Computed values

| Formula | Space group | Case | Method | Remark | Ionization energy [eV] |
|---|---|---|---|---|---|
| WMoS2Te2 | - | sheet | HSE | doubtful | 4.8 |
| Na$_{2}$KSb (110) surface | No. 225 | 10.9 Å film | r²SCAN | - | 3.2 |
| MgCaSb$_{2}$ | - | (100)-oriented film, about 9 Å thick ({100} on the underlying tetragonal axes), with Zn for the outermost Mg | LDA | - | 4.3 |
| Ca2BN2Cl | Pnma | (001) surface, 13.4 Å film | GGA-PBEsol | - | 2.9 |